gas-phase protonolysis TS for Ta(NH₂)Br₄ + NH₃ → Ta(NH₂)₂Br₃ + HBr, singlet path, step 2 of 2 by ωB97X-D3(BJ) -> d(Ta–Br) for the bond broken by the reaction 4.16 Å, MBO(Ta–Br) for the bond broken during the reaction 0.06, d(H–N) for the bond broken by the reaction 1.41 Å, MBO(H–N) for the bond broken during the reaction 0.31, d(Ta–N) for the bond formed by the reaction 2.08 Å, Ta-N MBO (bond formed on reaction) 0.88